formula  case  method  remark  electron effective mass from the plasma frequency (undoped host, rigid bands, same n) [m0]  unscreened plasma frequency ħω_p (rigid-band model of the undoped host, same electron density) [eV]
Cl-substituted 2H-WS₂ (P63/mmc, 2.08% of S replaced, N_Cl = 7.7×10²⁰ cm⁻³)  neutral dopants periodically arranged in the layered bulk, cell fixed to the undoped r2SCAN+rVV10 one, spin-orbit interaction omitted  r²SCAN on r²SCAN+rVV10 geometries  the same calculation in HSE06 missed its lab check  0.622  1.30